First-principles data

HSEsol gives orthorhombic Ge₄La₂NiPt (Amm2) (1 + 1 superlattice) a mean atomic volume of 19.5 Å3/atom.
optB88-vdW predicts that monoclinic In₃Ir₄Pb₃ (P2/m) (1 + 1 superlattice) has a N(E) within ~0.4 eV of EF of 0.512 states/eV per atom.
r2SCAN gives tetragonal BLiSe₂ (I4̄2d) a mean atomic volume of 17.7 Å3/atom.
PBEsol gives orthorhombic B₃Nb₂ (Cmcm) a N(E) within ~0.4 eV of EF of 0.280 states/eV per atom.
HSE06 gives tetragonal AgCuMg₄Ru₂ (P4/mmm) (2 + 2 superlattice) a N(E) within ~0.4 eV of EF of 0.329 states/eV per atom.
r2SCAN predicts that monoclinic CoGeSiV (P2₁/m) (2 + 2 superlattice) has a N(E) within ~0.4 eV of EF of 0.691 states/eV per atom.
PET-OMat-S (machine-learned potential) gives tetragonal MnRu₂Sb (P4/mmm) a G_VRH of 90.25 GPa, an E_VRH of 234.0 GPa, a single-crystal elastic constant C11 of 320.0 GPa, a single-crystal elastic constant C12 of 98.00 GPa, a single-crystal elastic constant C13 of 151.4 GPa and a single-crystal elastic constant C33 of 285.1 GPa.
CAM-B3LYP predicts that Al2SeSBrCl (Pm) (1 + 1 superlattice) has a computed VBM–CBM gap of 6.63 eV.
LDA predicts that In2H2SeS (P1) (1 + 1 superlattice) has a hole conductivity effective mass (directional harmonic mean) of 1.928 m₀.
r²SCAN+rVV10 gives hexagonal ReTe₄W (P6̄m2) (1 + 1 superlattice) a mean atomic volume of 26.0 Å3/atom.
PBEsol gives orthorhombic Au₂ScTi (Pmm2) (1 + 1 superlattice) a mean Sc–neighbor distance (12 nearest neighbors) of 2.941 Å.
PBEsol predicts that ZrVCN (Pmma) has a mean atomic volume of 10.5 Å3/atom.
WC predicts that hexagonal AgBa₂CuSb₂ (P6̄m2) (1 + 1 superlattice) has a heat of formation of -0.74 eV/atom.
As measured, BP (F-43m) has an electron mass of 0.67 m_e (zincblende, 300 K). r2SCAN gives zinc-blende BP (F-43m) an electron band mass of 0.30 m₀.
r²SCAN+SOC gives cubic In₂Pt (Fm3̄m) a N(E) within ~0.4 eV of EF of 0.370 states/eV per atom.
HSE12 gives tetragonal BMn (I4₁/amd) a N(E) within ~0.4 eV of EF of 0.205 states/eV per atom, a spin polarisation of the electronic states near the Fermi level of -20.67 % and a largest local magnetic moment (spin contribution) of 2.775 Bohr magnetons.
PBEsol predicts that trigonal GaPd₄ZnZr₂ (P3̄m1) (1 + 1 superlattice) has a N(E) within ~0.4 eV of EF of 0.578 states/eV per atom.
HSE06+D3 predicts that BaAt2 (P-3m1) has a mean atomic volume of 56.1 Å3/atom.
mBEEF predicts that tetragonal AgHf₂HgNi₈ (P4̄m2) (1 + 1 superlattice) has a N(E) within ~0.4 eV of EF of 0.671 states/eV per atom.
PBEsol gives CoPdB2 (P21/c) (2 + 2 superlattice) an elastic Debye temperature θD of 508.9 K.
PBEsol gives orthorhombic CoCu₂Ta (Pmmn) a mean atomic volume of 12.5 Å3/atom.
HSE03 gives ZrPt2Ga (P63/mmc) a N(E) within ~0.4 eV of EF of 0.375 states/eV per atom.
r²SCAN-L predicts that tetragonal AlGaRe₂Si₂ (P4mm) (1 + 1 superlattice) (remark: doubtful) has a hole conductivity effective mass (directional harmonic mean) of 0.259 m₀.
TASK predicts that monoclinic BaH₂In₂Sn₂Sr (Pm) (1 + 1 superlattice) has a hole conductivity effective mass (directional harmonic mean) of 0.095 m₀.